DFT results

Ba$_2$HfS$_2$Se$_2$ in No. 139 by HSE06 → volume per atom 28.8 Å³ per atom
BiSeBr, two-dimensional (2D) nanosheet by vdW-DF3-opt1 (remark: doubtful) → ionization potential (IP) 6.42 eV
CoNiGe in Pmc21, (100) surface, 9.4 Å film by r²SCAN → total magnetic moment per atom 0.51 μB/atom
alpha-MoTe$_2$, substitutional tin on the molybdenum site ($\mathrm{Sn_{Mo}}$), substituted fraction x = 1/8 by r²SCAN+rVV10 → unit-cell edge length a 3.553 Å, lattice parameter c 14.51 Å, average nearest-neighbor distance at the 6-coordinate dopant site 2.979 Å, atomic volume change ΔΩ/Ω$_0$ 3.694 %
Y$_3$Mn$_2$Ni$_7$ in No. 12 by PBEsol → density of states within about 0.4 eV of the Fermi energy 0.887 states/eV per atom, DOS spin polarization near E$_F$ -16.44 %, largest local spin magnetic moment μ$_{spin}$ 2.993 μ_B
CrPd$_4$Au$_4$ in No. 139 by HSEsol (remark: not the ground state) → total magnetic moment per atom 0.46 μB/atom
Nb$_2$VMo in No. 216, (110) surface plane, 4.5 Å thick film by HSEsol → work function φ 4.55 eV
Cs$_4$TlBi$_3$ in No. 25, neutral interstitial fluorine ($\mathrm{F_{i}}$), 32-atom cell, chemical potentials of the pure elements by LDA → energy of formation -4.46 eV